DFT results

the gas-phase ligand exchange Co(CH2CHCH2)(CO)3 + SiCl4 → CoCl(CO)3 + SiCl3CH2CHCH2 by transition-state theory with Eckart tunneling on ωB97M-V//ωB97X-D3(BJ) (remark: not checked against measurements; needs a change of spin, so may be far slower; another path, which needs no crossing of spins, may set the rate) => log10 of the rate constant in cm³ molecule⁻¹ s⁻¹ (100 °C, triplet path, high-pressure limit) -31.7, log10 of the rate constant in cm³ molecule⁻¹ s⁻¹ (200 °C, triplet path, high-pressure limit) -27.8, log10 of the rate constant in cm³ molecule⁻¹ s⁻¹ (300 °C, triplet path, high-pressure limit) -25.3, log10 of the rate constant in cm³ molecule⁻¹ s⁻¹ (400 °C, triplet path, high-pressure limit) -23.5
gas-phase oxidative addition Mo(EtCp)2 + CH3CH2I → Mo(C2H5)(EtCp)2I by transition-state theory with Eckart tunneling on ωB97M-V//ωB97X-D3(BJ) (remark: this method missed its lab check on rates; needs a change of spin, so may be far slower; may be far slower at low pressure; a path in another spin may be far faster; backside and radical paths weren't searched) => log10 of the rate constant in cm³ molecule⁻¹ s⁻¹ (100 °C, singlet path, high-pressure limit) -26.7, log10 of the rate constant in cm³ molecule⁻¹ s⁻¹ (200 °C, singlet path, high-pressure limit) -24.7, log10 of the rate constant in cm³ molecule⁻¹ s⁻¹ (300 °C, singlet path, high-pressure limit) -23.4, log10 of the rate constant in cm³ molecule⁻¹ s⁻¹ (400 °C, singlet path, high-pressure limit) -22.4
gas-phase addition Mo((CH3)3CN)2Cl2 + N2H4 → Mo((CH3)3CNH)((CH3)3CN)(NH2NH)Cl2 by transition-state theory with Eckart tunneling on ωB97M-V//ωB97X-D3(BJ) (ωB97X-V for some structures) (remark: not checked against measurements; may be far slower at low pressure) => log10 of the rate constant in cm³ molecule⁻¹ s⁻¹ (100 °C, high-pressure limit) -23.4, log10 of the rate constant in cm³ molecule⁻¹ s⁻¹ (200 °C, high-pressure limit) -21.9, log10 of the rate constant in cm³ molecule⁻¹ s⁻¹ (300 °C, high-pressure limit) -20.8, log10 of the rate constant in cm³ molecule⁻¹ s⁻¹ (400 °C, high-pressure limit) -20.0
gas-phase reaction RuHF4 + H2 → RuH2F3 + HF by transition-state theory with Eckart tunneling on PW6B95-D3(BJ)//ωB97X-D3(BJ) (remark: the same calculation in ωB97M-V missed its lab check on rates; a lower saddle may exist; one step's saddle wasn't found in DFT; needs a change of spin, so may be far slower) => log10 of the rate constant in cm³ molecule⁻¹ s⁻¹ (100 °C, quartet path, high-pressure limit) -28.7, log10 of the rate constant in cm³ molecule⁻¹ s⁻¹ (200 °C, quartet path, high-pressure limit) -25.5, log10 of the rate constant in cm³ molecule⁻¹ s⁻¹ (300 °C, quartet path, high-pressure limit) -23.2, log10 of the rate constant in cm³ molecule⁻¹ s⁻¹ (400 °C, quartet path, high-pressure limit) -21.5
the gas-phase abstraction Mo((CH3)3CN)2(N(CH3)2)2 + H → Mo((CH3)3CN)2(CH3NCH2)(N(CH3)2) + H2 by transition-state theory with Eckart tunneling on r²SCAN-D4//ωB97X-D3(BJ) (remark: not checked against measurements) => log10 of the rate constant in cm³ molecule⁻¹ s⁻¹ (100 °C, high-pressure limit) -8.9, log10 of the rate constant in cm³ molecule⁻¹ s⁻¹ (200 °C, high-pressure limit) -9.2, log10 of the rate constant in cm³ molecule⁻¹ s⁻¹ (300 °C, high-pressure limit) -9.4, log10 of the rate constant in cm³ molecule⁻¹ s⁻¹ (400 °C, high-pressure limit) -9.5
gas-phase insertion MoCp2Cl2 + SiH2 → Mo(SiH2Cl)Cp2Cl by transition-state theory with Eckart tunneling on PW6B95-D3(BJ)//ωB97X-D3(BJ) (remark: the same calculation in ωB97M-V missed its lab check on rates; spin-contaminated; overstated, as the saddle lies below the reactants; may be far slower at low pressure) => log10 of the rate constant in cm³ molecule⁻¹ s⁻¹ (100 °C, high-pressure limit) -9.4, log10 of the rate constant in cm³ molecule⁻¹ s⁻¹ (200 °C, high-pressure limit) -9.7, log10 of the rate constant in cm³ molecule⁻¹ s⁻¹ (300 °C, high-pressure limit) -10.4, log10 of the rate constant in cm³ molecule⁻¹ s⁻¹ (400 °C, high-pressure limit) -11.0
formation of TaF4 and GeH3F from TaF5 and GeH3 via gas-phase abstraction by transition-state theory with Eckart tunneling on PW6B95-D3(BJ)//ωB97X-D3(BJ) (remark: not checked against measurements; strong spin-orbit coupling is left out) => log10 of the rate constant in cm³ molecule⁻¹ s⁻¹ (100 °C, high-pressure limit) -17.9, log10 of the rate constant in cm³ molecule⁻¹ s⁻¹ (200 °C, high-pressure limit) -16.9, log10 of the rate constant in cm³ molecule⁻¹ s⁻¹ (300 °C, high-pressure limit) -16.2, log10 of the rate constant in cm³ molecule⁻¹ s⁻¹ (400 °C, high-pressure limit) -15.8
vapor-phase conversion of IrCl(CO)2 and N2O to IrOCl(CO)2 and N2 via oxygen transfer by transition-state theory with Eckart tunneling on PW6B95-D3(BJ)//ωB97X-D3(BJ) (remark: the same calculation in ωB97M-V missed its lab check on rates; part of the path wasn't followed, so the barrier may be higher; needs a change of spin, so may be far slower; strong spin-orbit coupling is left out; a far lower saddle may exist) => log10 of the rate constant in cm³ molecule⁻¹ s⁻¹ (100 °C, singlet path, high-pressure limit) -27.1, log10 of the rate constant in cm³ molecule⁻¹ s⁻¹ (200 °C, singlet path, high-pressure limit) -24.1, log10 of the rate constant in cm³ molecule⁻¹ s⁻¹ (300 °C, singlet path, high-pressure limit) -22.1, log10 of the rate constant in cm³ molecule⁻¹ s⁻¹ (400 °C, singlet path, high-pressure limit) -20.6
gas-phase protolysis NbCp(CO)4 + HI → NbI(CO)4 + CpH by transition-state theory with Eckart tunneling on ωB97M-V//ωB97X-D3(BJ) (remark: this method missed its lab check on rates) => log10 of the rate constant in cm³ molecule⁻¹ s⁻¹ (100 °C, high-pressure limit) -31.4, log10 of the rate constant in cm³ molecule⁻¹ s⁻¹ (200 °C, high-pressure limit) -27.8, log10 of the rate constant in cm³ molecule⁻¹ s⁻¹ (300 °C, high-pressure limit) -25.4, log10 of the rate constant in cm³ molecule⁻¹ s⁻¹ (400 °C, high-pressure limit) -23.7
the gas-phase protolysis Sc(Me-amd)Cp2 + HCl → ScCp2Cl + HMe-amd, HMe-amd: N,N'-dimethylacetamidine, Me-amd: N,N'-dimethylacetamidinate by transition-state theory with Eckart tunneling on r²SCAN-D4//ωB97X-D3(BJ) (remark: the same calculation in ωB97M-V missed its lab check on rates; overstated, as the saddle lies below the reactants) => log10 of the rate constant in cm³ molecule⁻¹ s⁻¹ (100 °C, high-pressure limit) -13.7, log10 of the rate constant in cm³ molecule⁻¹ s⁻¹ (200 °C, high-pressure limit) -14.0, log10 of the rate constant in cm³ molecule⁻¹ s⁻¹ (300 °C, high-pressure limit) -14.1, log10 of the rate constant in cm³ molecule⁻¹ s⁻¹ (400 °C, high-pressure limit) -14.2
ligand-exchange pathway from SnHCl3 + BH3 to SnH2Cl2 + BH2Cl in the gas phase by transition-state theory with Eckart tunneling on PBE0-D3(BJ)//ωB97X-D3(BJ) (remark: not checked against measurements; overstated, as the saddle lies below the reactants) => log10 of the rate constant in cm³ molecule⁻¹ s⁻¹ (100 °C, high-pressure limit) -11.8, log10 of the rate constant in cm³ molecule⁻¹ s⁻¹ (200 °C, high-pressure limit) -12.1, log10 of the rate constant in cm³ molecule⁻¹ s⁻¹ (300 °C, high-pressure limit) -12.2, log10 of the rate constant in cm³ molecule⁻¹ s⁻¹ (400 °C, high-pressure limit) -12.3
protonolysis channel of the gas-phase AlH(CH3)2 + CH3C(O)OH reaction leading to Al(CH3C(O)O)(CH3)2 + H2 by transition-state theory with Eckart tunneling on r²SCAN-D4//ωB97X-D3(BJ) (remark: the same calculation in ωB97M-V missed its lab check on rates; in ωB97M-V at 300 °C it's limited by collisions, so only an upper bound; overstated, as the saddle lies below the reactants) => log10 of the rate constant in cm³ molecule⁻¹ s⁻¹ (100 °C, high-pressure limit) -9.4, log10 of the rate constant in cm³ molecule⁻¹ s⁻¹ (200 °C, high-pressure limit) -9.3, log10 of the rate constant in cm³ molecule⁻¹ s⁻¹ (300 °C, high-pressure limit) -9.3, log10 of the rate constant in cm³ molecule⁻¹ s⁻¹ (400 °C, high-pressure limit) -9.3
gas-phase protolysis MnCp2 + CH3CH2OH → Mn(CH3CH2O)Cp + CpH by transition-state theory with Eckart tunneling on PW6B95-D3(BJ)//ωB97X-D3(BJ) (remark: the same calculation in ωB97M-V missed its lab check on rates; a ground state's spin is unsure) => log10 of the rate constant in cm³ molecule⁻¹ s⁻¹ (100 °C, high-pressure limit) -19.7, log10 of the rate constant in cm³ molecule⁻¹ s⁻¹ (200 °C, high-pressure limit) -18.6, log10 of the rate constant in cm³ molecule⁻¹ s⁻¹ (300 °C, high-pressure limit) -17.9, log10 of the rate constant in cm³ molecule⁻¹ s⁻¹ (400 °C, high-pressure limit) -17.4
the gas-phase ligand exchange Ru(C2H5)Cp(CO)2 + SiH(CH3)3 → RuHCp(CO)2 + Si(CH2CH3)(CH3)3 by transition-state theory with Eckart tunneling on PW6B95-D3(BJ)//ωB97X-D3(BJ) (remark: not checked against measurements; part of the path wasn't followed, so the barrier may be higher) => log10 of the rate constant in cm³ molecule⁻¹ s⁻¹ (100 °C, high-pressure limit) -42.3, log10 of the rate constant in cm³ molecule⁻¹ s⁻¹ (200 °C, high-pressure limit) -36.7, log10 of the rate constant in cm³ molecule⁻¹ s⁻¹ (300 °C, high-pressure limit) -33.0, log10 of the rate constant in cm³ molecule⁻¹ s⁻¹ (400 °C, high-pressure limit) -30.4
gas-phase protonolysis MoOCl3 + (CH3)2NNH2 → MoO(CH3N(CH3)NH)Cl2 + HCl by transition-state theory with Eckart tunneling on ωB97M-V//ωB97X-D3(BJ) (remark: this method missed its lab check on rates; overstated, as the saddle lies below the reactants) => log10 of the rate constant in cm³ molecule⁻¹ s⁻¹ (100 °C, high-pressure limit) -13.1, log10 of the rate constant in cm³ molecule⁻¹ s⁻¹ (200 °C, high-pressure limit) -13.8, log10 of the rate constant in cm³ molecule⁻¹ s⁻¹ (300 °C, high-pressure limit) -14.1, log10 of the rate constant in cm³ molecule⁻¹ s⁻¹ (400 °C, high-pressure limit) -14.4
bimolecular oxidative-addition reaction between RuH2(PF3)3(g) and CH3CH2I(g) producing RuH2(C2H5)I(PF3)3(g) by transition-state theory with Eckart tunneling on r²SCAN-D4//ωB97X-D3(BJ) (remark: the same calculation in ωB97M-V missed its lab check on rates; may be far slower at low pressure; backside and radical paths weren't searched) => log10 of the rate constant in cm³ molecule⁻¹ s⁻¹ (100 °C, high-pressure limit) -24.3, log10 of the rate constant in cm³ molecule⁻¹ s⁻¹ (200 °C, high-pressure limit) -22.6, log10 of the rate constant in cm³ molecule⁻¹ s⁻¹ (300 °C, high-pressure limit) -21.5, log10 of the rate constant in cm³ molecule⁻¹ s⁻¹ (400 °C, high-pressure limit) -20.6
the gas-phase reaction MoOCl4 + SiH3OSiOSiH3 → MoO(SiCl(OSiH3)2)Cl3, second reactant: a molecular model of a twofold Si, which is a silylene; surface modeled: silica by transition-state theory with Eckart tunneling on PBE0-D3(BJ)//ωB97X-D3(BJ) (remark: not checked against measurements; overstated, as the saddle lies below the reactants) => log10 of the rate constant in cm³ molecule⁻¹ s⁻¹ (100 °C, high-pressure limit) -9.6, log10 of the rate constant in cm³ molecule⁻¹ s⁻¹ (200 °C, high-pressure limit) -9.6, log10 of the rate constant in cm³ molecule⁻¹ s⁻¹ (300 °C, high-pressure limit) -9.7, log10 of the rate constant in cm³ molecule⁻¹ s⁻¹ (400 °C, high-pressure limit) -10.2
gas-phase reaction RuCp2 + Si(NH2)4 → Ru(NH2)Cp + Si(NH2)3(cyclo[CHCHCHCHCH]), second reactant: a molecular model of an amino group; surface modeled: silicon nitride by transition-state theory with Eckart tunneling on r²SCAN-D4//ωB97X-D3(BJ) (remark: not checked against measurements; in ωB97M-V at 300 °C it's limited by the products' separation, so only an upper bound; a second search found a slower path, over a saddle) => log10 of the rate constant in cm³ molecule⁻¹ s⁻¹ (200 °C, high-pressure limit) -42.8, log10 of the rate constant in cm³ molecule⁻¹ s⁻¹ (300 °C, high-pressure limit) -36.3, log10 of the rate constant in cm³ molecule⁻¹ s⁻¹ (400 °C, high-pressure limit) -32.2
the gas-phase protolysis W(NH2)2F4 + NH3 → W(NH2)3F3 + HF by transition-state theory with Eckart tunneling on r²SCAN-D4//ωB97X-D3(BJ) (remark: the same calculation in ωB97M-V missed its lab check on rates) => log10 of the rate constant in cm³ molecule⁻¹ s⁻¹ (100 °C, high-pressure limit) -24.5, log10 of the rate constant in cm³ molecule⁻¹ s⁻¹ (200 °C, high-pressure limit) -22.3, log10 of the rate constant in cm³ molecule⁻¹ s⁻¹ (300 °C, high-pressure limit) -20.9, log10 of the rate constant in cm³ molecule⁻¹ s⁻¹ (400 °C, high-pressure limit) -19.9
the gas-phase silylation Ti(CH3)Cl3 + Si2Cl6 → Ti(SiCl3)(CH3)Cl2 + SiCl4 by transition-state theory with Eckart tunneling on PW6B95-D3(BJ)//ωB97X-D3(BJ) (remark: not checked against measurements) => log10 of the rate constant in cm³ molecule⁻¹ s⁻¹ (100 °C, high-pressure limit) -42.3, log10 of the rate constant in cm³ molecule⁻¹ s⁻¹ (200 °C, high-pressure limit) -36.8, log10 of the rate constant in cm³ molecule⁻¹ s⁻¹ (300 °C, high-pressure limit) -33.1, log10 of the rate constant in cm³ molecule⁻¹ s⁻¹ (400 °C, high-pressure limit) -30.5
ligand-exchange pathway from ScBr3 + SiCl(CH3)3 to ScBr2Cl + SiBr(CH3)3 in the gas phase by transition-state theory with Eckart tunneling on r²SCAN-D4//ωB97X-D3(BJ) (remark: not checked against measurements; overstated, as the saddle lies below the reactants) => log10 of the rate constant in cm³ molecule⁻¹ s⁻¹ (100 °C, high-pressure limit) -15.4, log10 of the rate constant in cm³ molecule⁻¹ s⁻¹ (200 °C, high-pressure limit) -15.4, log10 of the rate constant in cm³ molecule⁻¹ s⁻¹ (300 °C, high-pressure limit) -15.4, log10 of the rate constant in cm³ molecule⁻¹ s⁻¹ (400 °C, high-pressure limit) -15.3
the gas-phase protolysis Ru(dmpd)2 + CH3OH → Ru(CH3O)(dmpd) + Hdmpd, Hdmpd: 2,4-dimethyl-1,3-pentadiene, dmpd: 2,4-dimethylpentadienyl by transition-state theory with Eckart tunneling on PW6B95-D3(BJ)//ωB97X-D3(BJ) (remark: the same calculation in ωB97M-V missed its lab check on rates) => log10 of the rate constant in cm³ molecule⁻¹ s⁻¹ (100 °C, high-pressure limit) -25.1, log10 of the rate constant in cm³ molecule⁻¹ s⁻¹ (200 °C, high-pressure limit) -22.8, log10 of the rate constant in cm³ molecule⁻¹ s⁻¹ (300 °C, high-pressure limit) -21.4, log10 of the rate constant in cm³ molecule⁻¹ s⁻¹ (400 °C, high-pressure limit) -20.3
formation of Rh(CO)4 and CHF3 from RhH(CO)4 and CF3 via gas-phase abstraction by transition-state theory with Eckart tunneling on PBE0-D3(BJ)//ωB97X-D3(BJ) (remark: not checked against measurements; overstated, as the saddle lies below the reactants) => log10 of the rate constant in cm³ molecule⁻¹ s⁻¹ (100 °C, high-pressure limit) -13.3, log10 of the rate constant in cm³ molecule⁻¹ s⁻¹ (200 °C, high-pressure limit) -13.4, log10 of the rate constant in cm³ molecule⁻¹ s⁻¹ (300 °C, high-pressure limit) -13.6, log10 of the rate constant in cm³ molecule⁻¹ s⁻¹ (400 °C, high-pressure limit) -13.6